Simulation summary

Calculations on the gas-phase reaction HfCl(OiPr)3 → HfCl(OiPr)2 + OiPr with PBE0-D3(BJ) yield a Hf-L bond length in the reactant (L = leaving ligand, bound through O) of 1.899 angstrom, a total WMBO to the leaving ligand of 1.03, a relaxed force constant of the breaking bond of 416 N/m, an atoms-in-molecules (AIM) charge on the leaving ligand in the reactant of -0.64 e and an electronic dissociation energy with fragments kept at their geometries in the reactant of 528 kJ mol⁻¹.
Calculations on the gas-phase reaction HfI(OMe)3 → HfI(OMe)2 + OMe with PBE0-D3(BJ) yield a Hf-L bond length in the reactant (L = leaving ligand, bound through O) of 1.894 angstrom, a total WMBO to the leaving ligand of 1.04, a relaxed force constant of the breaking bond of 436 N/m, an atoms-in-molecules (AIM) charge on the leaving ligand in the reactant of -0.64 e and an electronic dissociation energy with fragments kept at their geometries in the reactant of 519 kJ mol⁻¹.
With PBE0-D3(BJ), we obtain for the gas-phase reaction HfCl4(OMe2) → HfCl4 + Me2O a Hf-L bond length in the reactant (L = leaving ligand, bound through O) of 2.354 angstrom, a total WMBO to the leaving ligand of 0.28, a relaxed force constant of the breaking bond of 64 N/m, an atoms-in-molecules (AIM) charge on the leaving ligand in the reactant of 0.04 e and an electronic dissociation energy with fragments kept at their geometries in the reactant of 113 kJ mol⁻¹.
With PBE0-D3(BJ), we obtain for the gas-phase reaction Hf(OiPr)4 → Hf(OiPr)3 + OiPr a Hf-L bond length in the reactant (L = leaving ligand, bound through O) of 1.920 angstrom, a total WMBO to the leaving ligand of 0.97, a relaxed force constant of the breaking bond of 378 N/m, an atoms-in-molecules (AIM) charge on the leaving ligand in the reactant of -0.67 e and an electronic dissociation energy with fragments kept at their geometries in the reactant of 513 kJ mol⁻¹.
With PBE0-D3(BJ), we obtain for the gas-phase reaction HfCl3(OEt) → HfCl3 + OEt a Hf-L bond length in the reactant (L = leaving ligand, bound through O) of 1.858 angstrom, a total WMBO to the leaving ligand of 1.17, a relaxed force constant of the breaking bond of 501 N/m, an atoms-in-molecules (AIM) charge on the leaving ligand in the reactant of -0.56 e and an electronic dissociation energy with fragments kept at their geometries in the reactant of 539 kJ mol⁻¹.
With PBE0-D3(BJ), we obtain for the gas-phase reaction Hf(NMe2)3(OSiH3) → Hf(NMe2)3 + OSiH3 a Hf-L bond length in the reactant (L = leaving ligand, bound through O) of 1.967 angstrom, a total WMBO to the leaving ligand of 0.84, a relaxed force constant of the breaking bond of 326 N/m, an atoms-in-molecules (AIM) charge on the leaving ligand in the reactant of -0.73 e and an electronic dissociation energy with fragments kept at their geometries in the reactant of 597 kJ mol⁻¹.
With PBE0-D3(BJ), we obtain for the gas-phase reaction HfCl3(OSiH3) → HfCl3 + OSiH3 a Hf-L bond length in the reactant (L = leaving ligand, bound through O) of 1.886 angstrom, a total WMBO to the leaving ligand of 1.08, a relaxed force constant of the breaking bond of 449 N/m, an atoms-in-molecules (AIM) charge on the leaving ligand in the reactant of -0.61 e and an electronic dissociation energy with fragments kept at their geometries in the reactant of 600 kJ mol⁻¹.
Calculations on the gas-phase reaction HfCl3(OH) → HfCl3 + OH with PBE0-D3(BJ) yield a Hf-L bond length in the reactant (L = leaving ligand, bound through O) of 1.870 angstrom, a total WMBO to the leaving ligand of 1.14, a relaxed force constant of the breaking bond of 495 N/m, an atoms-in-molecules (AIM) charge on the leaving ligand in the reactant of -0.61 e and an electronic dissociation energy with fragments kept at their geometries in the reactant of 575 kJ mol⁻¹.